Simulation summary

Within GGA-PBEsol, Ti₃NbSi₂ (space group Fmm2, orthorhombic) is found to have an energy of formation of -0.73 eV per atom.

Within rev-vdW-DF2, Hf₂Pt₄Se₈TeS₃ (space group P1, triclinic) is found to have an energy of formation of -0.66 eV per atom.